Relaxed structures from a DFT study of the gas-phase silylation Ir(Me-amd)(CO)2 + Si2H6 → Ir(SiH3)(CO)2 + SiH3N(C(CH3)(NCH3))(CH3); Me-amd: N,N'-dimethylacetamidinate

They can include metastable forms and fragments. Learned potentials proposed many of the starting structures.

An intermediate (6 C, 15 H, 1 Ir, 2 N, 2 O and 2 Si atoms, singlet), relaxed in ωB97X-D3(BJ):
28
pbc="F F F"
Ir -0.082 1.121 -0.528
C -0.964 -0.465 2.194
H -0.612 -1.302 2.817
H -1.98 -0.708 1.84
H -1.043 0.43 2.833
N -0.082 -0.219 1.084
C 0.982 -0.916 0.7
C 1.491 -2.166 1.358
H 1.059 -3.048 0.859
H 1.218 -2.202 2.42
H 2.584 -2.23 1.278
N 1.493 -0.358 -0.381
C 2.509 -0.918 -1.233
H 2.063 -1.476 -2.077
H 3.127 -0.111 -1.655
H 3.179 -1.605 -0.69
C -0.029 1.986 -2.186
O -0.016 2.483 -3.216
C 0.82 2.528 0.548
O 1.258 3.365 1.178
Si -2.185 2.174 -0.199
H -2.092 3.652 0.005
H -2.839 1.625 1.022
H -3.142 1.983 -1.326
Si -1.44 -0.588 -1.508
H -2.7 -0.788 -0.732
H -0.719 -1.897 -1.484
H -1.856 -0.351 -2.921
